DFT results

With r2SCAN+U, we obtain for tetragonal Ba3 Mn1 O5 in I4/mcm a magnetic moment of 0.00 μB per atom.

With r2SCAN, we obtain for orthorhombic Al1 Fe1 U1 in Amm2 a D$_{calc}$ of 10.24 g/cc, an energy above the convex hull of competing phases of 117 meV atom⁻¹, an atomisation energy per atom of 4.68 eV atom⁻¹ and a DOS at the Fermi level of 1.12 per eV per atom.

With r2SCAN+rVV10, we obtain for the monoclinic Ge2 Mn1 Se4 (1 0 0) surface in C2/m a VBM depth below vacuum of 5.02 eV.

Calculations on MgMnO3 in R-3 with r2SCAN+U yield a bulk modulus B$_{0}$ of 182 GPa.

With r2SCAN+rVV10, we obtain for orthorhombic As1 S2 Sc4 in Cmcm a D$_{calc}$ of 3.98 g/cc, an energy above the convex hull of competing phases of 12 meV atom⁻¹, an atomisation energy per atom of 5.43 eV atom⁻¹ and a DOS at the Fermi level of 0.54 per eV per atom.

Calculations on hexagonal Mg1 N2 Ti1 in P6$_{3}$/mmc with r2SCAN yield a mean atomic volume of 9.8 Å^3/atom.

With r2SCAN, we obtain for Ba2LaRuO6 in C2/m a formation energy of -2.65 eV atom⁻¹.

Calculations on a neutral silver monovacancy (VAg) in orthorhombic Ag3 Ba4 Mg1 in Pmm2 (in the silver-rich limit) with r2SCAN yield an E$_{f}$ of 0.60 eV.

Calculations on monoclinic Ag2 Ge1 Hg1 S3 Te1 in Cm with r2SCAN yield a mean atomic volume of 25.0 Å^3/atom.

Calculations on HfZr2Fe9 in R-3m with r2SCAN yield a shear modulus G of 87 GPa and an elastic modulus (E) of 220 GPa.

With r2SCAN, we obtain for tetragonal Cd1 Hf1 in P4/nmm a D$_{calc}$ of 11.34 g/cc, an energy above the convex hull of competing phases of -13 meV atom⁻¹, an atomisation energy per atom of 3.81 eV atom⁻¹ and a DOS at the Fermi level of 0.50 per eV per atom.

Calculations on the monoclinic Ca5 P8 (1 1 $\bar{2}$) surface in C2/m with r2SCAN yield a surface energy σ of 0.81 J/m2.